| crystal | symmetry | method | result |
|---|---|---|---|
| Ti2ZnLa2O8 | #115 | r2SCAN shifted to the HSE06 gap | refractive index at 589 nm (across c) 2.14; refractive index at 589 nm (along c) 2.16 |
| C10H9N3O4 | #2 | r2SCAN+rVV10 shifted to the HSE06 gap | refractive index at 589 nm (at 21° from b) 1.59; refractive index at 589 nm (at 38° from a) 1.93; refractive index at 589 nm (at 31° from c) 2.07 |
| C6H6N4S4 | C2/c | r2SCAN+rVV10 shifted to the HSE06 gap | refractive index at 589 nm (at 40° from c) 1.78; refractive index at 589 nm (along b) 1.95; refractive index at 589 nm (at 30° from a) 2.13 |
| UCd2F8 | #121 | r2SCAN+U shifted to the HSE06 gap | refractive index at 589 nm (across c) 1.58; refractive index at 589 nm (along c) 1.59 |
| AlGaMgTe2Se2 | #1 | r2SCAN+rVV10 shifted to the HSE06 gap | refractive index at 589 nm (at 10° from a) 2.72; refractive index at 589 nm (perpendicular to the ac plane) 2.74; refractive index at 589 nm (at 35° from c) 2.82 |
| Na2PaBr6 | P42/mnm | r2SCAN+rVV10 shifted to the HSE06 gap | refractive index at 589 nm (across c) 1.74; refractive index at 589 nm (along c) 1.76 |
| Sn2NaRbAs2 | #156 | r2SCAN+rVV10 shifted to the HSE06 gap | refractive index at 589 nm (across c) 4.30; refractive index at 589 nm (along c) 3.11 |
| C4H6CdO6 | P-1 | r2SCAN+rVV10 shifted to the HSE06 gap | refractive index at 589 nm (at 24° from a) 1.51; refractive index at 589 nm (at 23° from c) 1.72; refractive index at 589 nm (nearly perpendicular to the ac plane) 1.85 |
| BaAgNbS4 | P21/m | r2SCAN+rVV10 shifted to the HSE06 gap | refractive index at 589 nm (along b) 2.66; refractive index at 589 nm (at 24° from c) 2.72; refractive index at 589 nm (at 39° from a) 2.87 |
| C40H24N6O8Zn2 | #2 | r2SCAN+rVV10 shifted to the HSE06 gap | refractive index at 589 nm (at 27° from a) 1.63; refractive index at 589 nm (at 19° from c) 2.06; refractive index at 589 nm (at 36° from b) 2.17 |
| C18H15NO5 | #9 | r2SCAN+rVV10 shifted to the HSE06 gap | refractive index at 589 nm (along c) 1.64; refractive index at 589 nm (along b) 1.73; refractive index at 589 nm (perpendicular to the bc plane) 1.87 |
| ScTaNbO6 | P42nm | r2SCAN shifted to the HSE06 gap | refractive index at 589 nm (across c) 2.45; refractive index at 589 nm (along c) 2.79 |
| MnLi2NaO4 | #31 | r2SCAN+U shifted to the HSE06 gap | refractive index at 589 nm (along a) 1.93; refractive index at 589 nm (along b) 1.93; refractive index at 589 nm (along c) 1.92 |
| TiRuF6 | R-3 | r2SCAN+U shifted to the HSE06 gap | refractive index at 589 nm (across c) 3.89; refractive index at 589 nm (along c) 4.34 |
| Cr2Cs3I9 | #167 | r2SCAN+U+rVV10 shifted to the HSE06 gap | refractive index at 589 nm (across c) 2.84; refractive index at 589 nm (along c) 2.66 |
| Li2Tl3MoF9 | P-3m1 | r2SCAN+U shifted to the HSE06 gap | refractive index at 589 nm (across c) 1.84; refractive index at 589 nm (along c) 1.89 |
| CrTl3Rb3Br8 | #12 | r2SCAN+U+rVV10 shifted to the HSE06 gap | refractive index at 589 nm (at 51° from a) 1.78; refractive index at 589 nm (along b) 1.80; refractive index at 589 nm (at 17° from c) 1.82 |
| Zr3HfSr4O12 | #2 | r2SCAN shifted to the HSE06 gap | refractive index at 589 nm (at 27° from c) 2.01; refractive index at 589 nm (at 27° from b) 2.01; refractive index at 589 nm (along a) 2.02 |
| Np2BiRb3O9 | #164 | r2SCAN shifted to the HSE06 gap | refractive index at 589 nm (across c) 2.51; refractive index at 589 nm (along c) 2.53 |
| URbO3Cl | #11 | r2SCAN shifted to the HSE06 gap | refractive index at 589 nm (nearly perpendicular to the ab plane) 1.81; refractive index at 589 nm (at 6° from a) 1.85; refractive index at 589 nm (along b) 1.92 |
| MgSb2Se4 | #12 | r2SCAN+rVV10 shifted to the HSE06 gap | refractive index at 589 nm (at 46° from a) 3.23; refractive index at 589 nm (at 33° from c) 3.81; refractive index at 589 nm (along b) 3.97 |
| IrNiLiO4 | #74 | r2SCAN+U shifted to the HSE06 gap | refractive index at 589 nm (along a) 2.02; refractive index at 589 nm (along b) 2.57; refractive index at 589 nm (along c) 1.88 |
| IrSnGaS2 | #8 | r2SCAN shifted to the HSE06 gap | refractive index at 589 nm (nearly perpendicular to the ab plane) 3.65; refractive index at 589 nm (at 5° from a) 3.87; refractive index at 589 nm (along b) 3.96 |
| C18H17N3OS | #2 | r2SCAN+rVV10 shifted to the HSE06 gap | refractive index at 589 nm (at 54° from a) 1.55; refractive index at 589 nm (at 38° from a) 2.01; refractive index at 589 nm (at 40° from b) 2.21 |
| C14H13NO6Zn | #2 | r2SCAN+rVV10 shifted to the HSE06 gap | refractive index at 589 nm (at 35° from a) 1.57; refractive index at 589 nm (at 15° from b) 1.91; refractive index at 589 nm (at 43° from c) 2.05 |
| weberite-type Ca2Sb2O7 | - | r2SCAN shifted to the HSE06 gap | refractive index at 589 nm (along a) 1.89; refractive index at 589 nm (along b) 1.87; refractive index at 589 nm (along c) 1.89 |
| ZnCaPF | #129 | r2SCAN shifted to the HSE06 gap | refractive index at 589 nm (across c) 2.90; refractive index at 589 nm (along c) 2.62 |
| alpha-SrBr2 | - | r2SCAN+rVV10 shifted to the HSE06 gap | refractive index at 589 nm (across c) 1.88; refractive index at 589 nm (along c) 1.86 |
| K3CdCl5 | I4/mcm | r2SCAN+rVV10 shifted to the HSE06 gap | refractive index at 589 nm (across c) 1.66; refractive index at 589 nm (along c) 1.68 |
| NaH3 | #12 | r2SCAN+rVV10 shifted to the HSE06 gap | refractive index at 589 nm (along b) 1.45; refractive index at 589 nm (at 34° from a) 1.48; refractive index at 589 nm (at 47° from c) 1.55 |
| LiNH3Cl | #36 | r2SCAN+rVV10 shifted to the HSE06 gap | refractive index at 589 nm (along a) 1.57; refractive index at 589 nm (along b) 1.57; refractive index at 589 nm (along c) 1.55 |
| TlNaCO3 | #12 | r2SCAN shifted to the HSE06 gap | refractive index at 589 nm (at 45° from a) 1.77; refractive index at 589 nm (along b) 2.02; refractive index at 589 nm (at 15° from c) 2.15 |